First-principles data

- otherwise H-covered Si(001)-2×1, with its top two layers of Ge, reaction Cl* + H* → HCl(g) (recombinative desorption) at neighbouring atoms of two dimers in one row (Ge-Cl and Ge-H), 2.36 nm² cell: r2SCAN+rVV10 zero-point correction to the reaction energy (to the separated products) -0.06 eV
- α-cristobalite SiO2(101) with 4.9 single silanols per nm², band of the Si-O stretch of O bonded to Hf and Si (mixed with the Hf-O stretch of O bonded to Hf and Si; motion of the slab's own bonds; one mode per cell) at the reacting site after the step O-Hf(C5H5)(NMe2)2* → O-HfH(C5H5)(NMe2)* + MeN=CH2 (earlier: HfCp(NMe2)3 binds at O-H and loses NMe2 as HNMe2), 1.6 nm² cell: DFT-PBEsol (remark: such values missed their lab check in r2SCAN+rVV10; the product may have lower forms) harmonic wavenumber 1025 cm-1
- hydroxylated monoclinic ZrO2(-111), with 4.5 bridging OH per nm², reaction O-H* + HfCl4 → O-HfCl3* + HCl, 1.33 nm² cell, gas at 10 Pa: transition-state theory on ωB97M-V//r2SCAN+rVV10 (remark: r2SCAN+rVV10 missed its lab check on sticking probabilities; a higher saddle may lie on the way; an unconfirmed saddle; includes a rearrangement of the surface; the saddle covers only part of the step; the saddle may be that of another motion; with estimated vibrations) Arrhenius activation energy of the reaction from the adsorbed state (250 °C) 1.30 eV, log10 of the rate constant of the reaction from the adsorbed state in s⁻¹ (250 °C) 0.7
- gaseous CF3CH2I⁻, doublet, anion of: 1,1,1-trifluoro-2-iodoethane: ωB97X-D3(BJ) zero-point energy 1.053 eV, lowest harmonic wavenumber 46 cm-1, highest harmonic wavenumber 3316 cm-1
- tetragonal ZrO₂ (P42/nmc) whose cation sites are 6.25% Y and 3.12% Si and whose O sites are 1.56% vacant for charge compensation, σ = 0, single SQS configuration, Zr₂₉Y₂SiO₆₃: DFT (LDA) (remark: not checked against measurements) shortest edge of the pseudocubic cell 5.055 Å, middle edge of the pseudocubic cell 5.055 Å, longest edge of the pseudocubic cell 5.098 Å
- MgPd5P (P4/mmm): DFT (r2SCAN) lattice constant a 3.9072 Å, lattice constant c 6.9078 Å
- a shorted capacitor of wurtzite AlN (0001) between N-ended WN(0001) electrodes, 8 cation planes thick, NiAs-type WN strained to fit the film, abrupt single-domain model: TASK on r2SCAN+rVV10 geometries (remark: the same calculation in r2SCAN+rVV10 missed its lab check; an electrode reconstructed; sensitive to spin; includes any change in the interface's bonding) change in the electron barrier on polarization switching (pointing away from the electrode minus toward it) -0.17 eV
- CH₂N(a) → CH₂(a) + N(a) on the Cu(111) facet: harmonic transition-state theory on rev-vdW-DF2 (remark: this method missed its lab check on barriers) log10 of the forward rate constant in s⁻¹ (200 °C) -11.5, log10 of the forward rate constant in s⁻¹ (300 °C) -7.4, log10 of the forward rate constant in s⁻¹ (400 °C) -4.5, log10 of the backward rate constant in s⁻¹ (300 °C, per site at unit coverages) 8.6
- thermal ALD of Mo on Mo(321) using sequential pulses of Cp2MoH2, O₃ and H₂, doses: 10 Pa for 2 s then 100 Pa for 10 s then 100 Pa for 10 s, with 5 s purges: a mean-field microkinetic model on RPBE//rev-vdW-DF2 (worse than guessing on published processes) (remark: this model missed its lab check; every site acts as a step edge in the model; the precursor already loosens a ligand as it lands; the model has no sink for the precursor's carbon, so any that stays limits growth; saturation is unsure, as dense layers rebuild the surface; no growth of Mo, with solid Mo4O11 favoured; that may be false, as this functional puts deposition too far uphill) net Mo growth per cycle (100 °C) 0.00 atoms/nm², net Mo growth per cycle (200 °C) 0.00 atoms/nm²
- the 180° domain wall on (10-10) in wurtzite InN, the zigzag inversion boundary IDB*: HSE06 on r2SCAN+rVV10 geometries (remark: not checked against measurements) wall energy 201.1 mJ/m², barrier for the whole wall to move one step 366.8 mJ/m²
- OH-terminated amorphous HfO₂ (6.7 OH nm⁻²), trimethylamine adsorbed, 1.19 nm² supercell, gas pressure 10 Pa: transition-state theory on rev-vdW-DF2//r2SCAN+rVV10 (remark: not checked against measurements; one patch of a glass that a learned potential made) log10 of the equilibrium fractional coverage by the intact molecule, ignoring reactions (250 °C) -4.5
- SiCl(CH₃)₂(a) → Si(CH₃)₂(a) + Cl(a) on the Ru(0001) facet: rev-vdW-DF2 (remark: not checked against measurements) reaction energy (each species adsorbed separately) -0.70 eV
- the gas-phase dissociative electron attachment e⁻ + Rh(CO)(NO) → Rh(CO) + NO⁻: CCSD(T)//ωB97X-D3(BJ) (remark: not checked against measurements; some of this molecule's thresholds have a large triples correction) thermochemical threshold energy at 0 K 2.50 eV
- amorphous multicomponent oxide with In, Ga and Zn cations in a mole ratio of 5:1:3, Zn atom (neighbours O at 1.97, 2.04, 2.06 and 2.25 Å; H at 1.66 Å; nearest metal Zn at 2.98 Å; 1.66 Å from the defect) at interstitial H (charge -1; as H on metal; nearest metals Zn at 1.7 Å, Ga at 1.7 Å, Zn at 2.8 Å, Zn at 2.9 Å and Ga at 3.1 Å): DFT (r2SCAN) (remark: not checked against measurements; a learned potential made the glass; usually not the lowest form at this charge; includes a lasting rearrangement of the glass; without the cell's charged background, about 0.2 eV higher per unit of positive charge; with the core hole its sign may differ) initial-state Zn 1s binding-energy shift (relative to its element's mean in the defect-free film) 0.11 eV, initial-state Zn 1s binding-energy shift (relative to the same atom without the defect) 0.41 eV
- S-for-Co substitution at the B20 CoSi(001)//O-terminated α-quartz SiO₂(0001) coincidence interface, one impurity atom per 1.54 nm², near-coincidence match of 8:7 surface cells, in-plane rotation 0°, misfit accommodated by straining SiO₂ 2.9% and 1.8%: RPBE (remark: not checked against measurements; an idealized interface, with no sites tried inside the SiO2; the partner has distorted; the host has moments that may be an artifact; the interface was relaxed in a higher electronic state; the solute relaxes over 1 Å off that site) segregation energy from a substitutional site in bulk CoSi (negative if bound) (most stable site) -5.26 eV
- bare α-Al2O3(0001), surface Al atom (bonded to 3 O, and to N of the adsorbate; 0.3 Å above the adsorbate-free surface's top heavy atom; one of 3 alike) beside intact adsorbed Zr(NEtMe)4, coverage 0.73 per nm²: PBEsol ΔSCF on r2SCAN+rVV10 geometries (remark: its lab check passed, but had no case like this; its calibration, in a metal, may not carry over) core-level Al 2p3/2 binding energy (from the vacuum level of the adsorbate-free surface, calibrated to one measured line) 77.88 eV
- amorphous MoO₃, OH coverage 4.1 nm⁻² (native MoOx model), reaction O-H* + HfCp(OMe)3 → O-Hf(OMe)3* + CpH (HfCp(OMe)3 = (cyclopentadienyl)trimethoxohafnium), A = 1.46 nm² per cell: r2SCAN+rVV10 (remark: this method missed its lab check on barriers; one patch of a glass that a learned potential made) transition-state energy (relative to the separated reactants) -0.99 eV
- CHNH₂* → CHNH* + H* on the Al-terminated Al₃Ti(110) surface: r2SCAN+rVV10//rev-vdW-DF2 (remark: the same calculation in rev-vdW-DF2 missed its lab check) activation barrier from the adsorbed reactant 0.99 eV
- an isolated pair of neutral Ti and Ba atoms, lowest electronic state found, classical scattering by the repulsive part of the potential, by centre-of-mass energy: scalar-relativistic r2SCAN (remark: not checked against measurements) momentum-transfer cross section (at 100 eV) 4.72 Å², momentum-transfer cross section (at 300 eV) 2.88 Å², momentum-transfer cross section (at 1000 eV) 1.48 Å², momentum-transfer cross section (at 3000 eV) 0.765 Å²
- gaseous SbClBr, name: bromochloroantimony: binary-encounter-Bethe (BEB) theory on Hartree-Fock orbitals with an ωB97M-V threshold (remark: not checked against measurements) peak total electron-impact ionization cross section 11.5 Å², electron energy at the peak of the ionization cross section 60 eV
- W-doped InGaZnO₄ (R3m, 25% of Ga sites substituted, 3.1×10²¹ cm⁻³), Ga and Zn ordered into separate layers, periodic C_1h impurity centers in the neutral charge state, lattice vectors from r2SCAN before doping, SOC off: HSE06 on r2SCAN geometries (remark: not checked against measurements; another form is close in energy, and other methods may prefer it; dopant states pin the Fermi level, so the carrier count is an estimate) mean energy of the second-lowest majority-spin W d level in the conduction band (above the valence band edge) 3.57 eV, bottom of the second-lowest majority-spin W d level in the conduction band (above the valence band edge) 3.46 eV, top of the second-lowest majority-spin W d level in the conduction band (above the valence band edge) 3.62 eV, filling of the second-lowest majority-spin W d level in the conduction band 96 %, share on W of the second-lowest majority-spin W d level in the conduction band 72 %
- coherent epitaxial Mo film on Al(100): r2SCAN+rVV10 in VASP (remark: this method missed its lab check on wetting) binding energy per atom of the first monolayer against free atoms (positive if bound) 4.86 eV, energy per atom to bury the first monolayer under the substrate's top layer -0.98 eV
- Si(001)-(2×1) with SB steps having rebonded edges and H passivation away from the reaction site, reaction GeH3C4H9(g) → GeH2C4H9* + H* (dissociative adsorption) at two neighbouring rebonded atoms at a step's foot (bare Si and bare Si), A = 4.73 nm² per surface cell: r2SCAN+rVV10 length of the new Ge-Si bond in the product 2.39 Å, length of the new H-Si bond in the product 1.49 Å
- wurtzite GaN with Li on 12.5% of the cation sites and Nb on 12.5% of the cation sites, stress-free, one quasi-random Ga36Li6Nb6N48 cell, uniform polarization reversal through the layered hexagonal structure: HSE06 on r2SCAN+rVV10 geometries (remark: not checked against measurements) switching barrier 210.9 meV per formula unit
- amorphous multicomponent oxide with In, Ga and Zn cations in a mole ratio of 2:2:1, O atom (bonded to 1 In and 2 Ga; 3.50 Å from the defect) at interstitial H (charge -1; as H on metal; nearest metals Ga at 1.7 Å, Zn at 1.7 Å, In at 3.0 Å, Ga at 3.0 Å and In at 3.2 Å): LAK on r2SCAN geometries (remark: such values missed their lab check; a learned potential made the glass; usually not the lowest form at this charge; includes a lasting rearrangement of the glass; the sign means little, as η is near 1) quadrupole coupling C_Q of ¹⁷O 3.93 MHz
- an isolated pair of neutral P and As atoms, lowest electronic state found, positive if the As end is positive: scalar-relativistic r2SCAN dipole moment (0.5 Å apart) -2.57 D, dipole moment (0.6 Å apart) 0.10 D, dipole moment (0.7 Å apart) 1.32 D, dipole moment (0.8 Å apart) 1.12 D, dipole moment (0.9 Å apart) 0.78 D, dipole moment (1 Å apart) 0.44 D
- amorphous multicomponent oxide with In, Ga and Zn cations in a mole ratio of 3:2:1, In atom (bonded to 5 O; 3.32 Å from the defect) at interstitial H (charge +1; as a hydroxyl; nearest metals Ga at 2.4 Å, In at 2.6 Å, Zn at 2.6 Å, Ga at 2.8 Å and In at 3.1 Å): DFT (r2SCAN) (remark: such values missed their lab check, which had only other elements; a learned potential made the glass) quadrupole coupling C_Q of ¹¹⁵In -203 MHz, field-gradient asymmetry η 0.49
- gas-phase reaction LaCl3(AsH3) → LaCl3 + AsH3: PBE0-D3(BJ) (remark: not checked against measurements) bond dissociation enthalpy at 298 K 56.2 kJ/mol, reaction entropy at 298 K and 1 bar 135 J/(mol K)
- CH2C adsorbed on Si-terminated C49-TiSi2(021) (axes a < c < b): r2SCAN+rVV10//rev-vdW-DF2 (remark: the same calculation in rev-vdW-DF2 missed its lab check) formation energy (against CH4(g) and H2(g)) 2.38 eV
- gas-phase dissociative ionization e⁻ + SiMe(SH) → Si(SH) + CH3⁺ + 2 e⁻: PBE0-D3(BJ)//ωB97X-D3(BJ) (remark: not checked against measurements) thermochemical threshold energy at 0 K 12.98 eV
- gas-phase reaction MgEt2 → MgEt + Et: r2SCAN-D4//PBE0-D3(BJ) (remark: not checked against measurements) bond dissociation enthalpy at 298 K 199.8 kJ/mol
- gas-phase dissociative electron attachment e⁻ + AlMe2(OH) → AlMe2⁻ + OH: PBE0-D3(BJ)//ωB97X-D3(BJ) (remark: not checked against measurements) thermochemical threshold energy at 0 K 4.59 eV